- GaAlO3 in R-3, zinc atom occupying a gallium lattice site, substitution level 1/8: PBEsol net magnetic moment of the simulation cell (spin only) 0.999 μ_B, largest on-site spin moment 0.105 μ_B
- In2BP2As in I-4m2, (100)-oriented surface, 7.6 Å thick: PBEsol work function Φ 4.59 eV